According to RPBE//rev-vdW-DF2, the reaction Ti(CH3)Cl3(g) + 21/4 SiH3Cl(g) → TiSi2(s) + SiCl3CH3(g) + 3/4 SiHCl3(g) + 3/2 SiCl2(g) + 15/2 H2(g) (remark: this method missed its lab check, putting depositions too far uphill) has a ZPE-uncorrected reaction energy (electronic energies only) of 1.15 eV, a Gibbs free energy change at 200 °C for gaseous reactants and products each at 1 bar of -1.19 eV, a Gibbs free energy change at 300 °C for gaseous reactants and products each at 1 bar of -1.62 eV and a Gibbs free energy change at 400 °C for gaseous reactants and products each at 1 bar of -2.06 eV.

At the r2SCAN+rVV10//rev-vdW-DF2 level, the reaction Mo(PhMe)2(g) + 3 NH3(g) → Mo(s) + 11/2 C2H4(g) + 3 HCN(g) (remark: this method missed its lab check, putting depositions too far uphill) shows a ZPE-uncorrected reaction energy (electronic energies only) of 8.06 eV, a Gibbs free energy change at 200 °C for gaseous reactants and products each at 1 bar of 3.63 eV, a Gibbs free energy change at 300 °C for gaseous reactants and products each at 1 bar of 2.82 eV and a Gibbs free energy change at 400 °C for gaseous reactants and products each at 1 bar of 2.02 eV.

According to r2SCAN+rVV10//rev-vdW-DF2, the reaction Ir(MeCp)(chd)(g) + 9/2 H2(g) → Ir(s) + 6 C2H4(g) (chd: 1,3-cyclohexadiene) (remark: this method missed its lab check, putting depositions too far uphill) has a ZPE-uncorrected reaction energy (electronic energies only) of 0.50 eV, a Gibbs free energy change at 200 °C for gaseous reactants and products each at 1 bar of -0.35 eV, a Gibbs free energy change at 300 °C for gaseous reactants and products each at 1 bar of -0.63 eV and a Gibbs free energy change at 400 °C for gaseous reactants and products each at 1 bar of -0.89 eV.

At the r2SCAN+rVV10//rev-vdW-DF2 level, the reaction Ru(CH2CHCHCH2)(PhEt)(g) + 14/5 N2H4(g) → Ru(s) + 4/5 PhEt(g) + 28/5 HCN(g) + 34/5 H2(g) (PhEt: ethylbenzene) (remark: this method missed its lab check, putting depositions too far uphill) shows a ZPE-uncorrected reaction energy (electronic energies only) of 6.59 eV, a Gibbs free energy change at 200 °C for gaseous reactants and products each at 1 bar of -1.60 eV, a Gibbs free energy change at 300 °C for gaseous reactants and products each at 1 bar of -2.92 eV and a Gibbs free energy change at 400 °C for gaseous reactants and products each at 1 bar of -4.27 eV.

According to RPBE//rev-vdW-DF2, the reaction 8 AlH3(N(CH3)3)(g) + TaI5(g) → Al3Ta(s) + 5 AlH2I(g) + 8 N(CH3)3(g) + 7 H2(g) (remark: this method missed its lab check, putting depositions too far uphill) has a ZPE-uncorrected reaction energy (electronic energies only) of -0.32 eV, a Gibbs free energy change at 200 °C for gaseous reactants and products each at 1 bar of -8.07 eV, a Gibbs free energy change at 300 °C for gaseous reactants and products each at 1 bar of -9.53 eV and a Gibbs free energy change at 400 °C for gaseous reactants and products each at 1 bar of -10.99 eV.

According to rev-vdW-DF2, the reaction Ni(iPr-amd)2(g) → Ni(s) + 2 CH3CH(CH3)NC(CH3)NC(CH3)CH3(g) + H2(g) (iPr-amd: N,N'-diisopropylacetamidinate) (remark: this method missed its lab check, putting depositions too far uphill) has a ZPE-uncorrected reaction energy (electronic energies only) of 0.79 eV, a Gibbs free energy change at 200 °C for gaseous reactants and products each at 1 bar of -1.23 eV, a Gibbs free energy change at 300 °C for gaseous reactants and products each at 1 bar of -1.58 eV and a Gibbs free energy change at 400 °C for gaseous reactants and products each at 1 bar of -1.93 eV.

According to optB88-vdW//rev-vdW-DF2, the reaction ScCp2Cl(g) + 4 Al(C2H5)3(g) → Al3Sc(s) + AlCl(g) + 2 CpH(g) + 12 C2H4(g) + 5 H2(g) (remark: this method missed its lab check, putting depositions too far uphill) has a ZPE-uncorrected reaction energy (electronic energies only) of 13.72 eV, a Gibbs free energy change at 200 °C for gaseous reactants and products each at 1 bar of 2.75 eV, a Gibbs free energy change at 300 °C for gaseous reactants and products each at 1 bar of 0.80 eV and a Gibbs free energy change at 400 °C for gaseous reactants and products each at 1 bar of -1.12 eV.

At the RPBE//rev-vdW-DF2 level, the reaction 3 Ir(CH2CHCH2)(CO)3(g) + SiHCl3(g) + 5/2 H2(g) → Ir3Si(s) + 3 CH3CHCH2(g) + 9 CO(g) + 3 HCl(g) (remark: this method missed its lab check, putting depositions too far uphill) shows a ZPE-uncorrected reaction energy (electronic energies only) of 4.48 eV, a Gibbs free energy change at 200 °C for gaseous reactants and products each at 1 bar of -1.75 eV, a Gibbs free energy change at 300 °C for gaseous reactants and products each at 1 bar of -2.99 eV and a Gibbs free energy change at 400 °C for gaseous reactants and products each at 1 bar of -4.20 eV.

According to optB88-vdW//rev-vdW-DF2, the reaction Rh(hfac)(CO)2(g) + CH3CH(CH3)OH(g) → Rh(s) + 1/2 Hhfac(g) + CH3C(CH3)O(g) + CHF3(g) + 1/4 C2H4(g) + 3 CO(g) (Hhfac: hexafluoroacetylacetone (enol), hfac: hexafluoroacetylacetonate) (remark: this method missed its lab check, putting depositions too far uphill) has a ZPE-uncorrected reaction energy (electronic energies only) of 2.34 eV, a Gibbs free energy change at 200 °C for gaseous reactants and products each at 1 bar of -0.83 eV, a Gibbs free energy change at 300 °C for gaseous reactants and products each at 1 bar of -1.43 eV and a Gibbs free energy change at 400 °C for gaseous reactants and products each at 1 bar of -2.02 eV.

According to RPBE//rev-vdW-DF2, the reaction 5/8 WSi2(s) + WCl5(g) → 13/8 W(s) + 5/4 SiCl4(g) (remark: this method missed its lab check, putting depositions too far uphill) has a ZPE-uncorrected reaction energy (electronic energies only) of -2.33 eV, a Gibbs free energy change at 200 °C for gaseous reactants and products each at 1 bar of -2.37 eV, a Gibbs free energy change at 300 °C for gaseous reactants and products each at 1 bar of -2.37 eV and a Gibbs free energy change at 400 °C for gaseous reactants and products each at 1 bar of -2.38 eV.

At the rev-vdW-DF2 level, the reaction NiCp2(g) + 3 SiH2I2(g) → NiSi2(s) + 2 CpH(g) + SiI2(g) + 4 HI(g) (remark: this method missed its lab check, putting depositions too far uphill) shows a ZPE-uncorrected reaction energy (electronic energies only) of 1.57 eV, a Gibbs free energy change at 200 °C for gaseous reactants and products each at 1 bar of -0.37 eV, a Gibbs free energy change at 300 °C for gaseous reactants and products each at 1 bar of -0.75 eV and a Gibbs free energy change at 400 °C for gaseous reactants and products each at 1 bar of -1.12 eV.

At the rev-vdW-DF2 level, the reaction Co(CO)3(NO)(g) + 3 H2O(g) → Co(s) + 3 CO2(g) + 3 H2(g) + NO(g) (remark: this method missed its lab check, putting depositions too far uphill) shows a ZPE-uncorrected reaction energy (electronic energies only) of 1.56 eV, a Gibbs free energy change at 200 °C for gaseous reactants and products each at 1 bar of -0.41 eV, a Gibbs free energy change at 300 °C for gaseous reactants and products each at 1 bar of -0.71 eV and a Gibbs free energy change at 400 °C for gaseous reactants and products each at 1 bar of -1.01 eV.